Calculated properties

Crystal & Case & Functional & Remark & log10 proton hopping rate [s⁻¹], lowest-E_a jump to a neighboring O, charge +1, 100 °C & log10 proton hopping rate [s⁻¹], lowest-E_a jump to a neighboring O, charge +1, 250 °C & log10 proton hopping rate [s⁻¹], lowest-E_a jump to a neighboring O, charge +1, 400 °C \\
\hline
hydrogen interstitial (H_i) in low-density amorphous InGaZnO4, density 4.75 g/cc & average over sites & HISS + transition-state theory with r2SCAN prefactors & a learned potential made the glass; not checked against measurements & 2.6 & 5.4 & 7.1 \\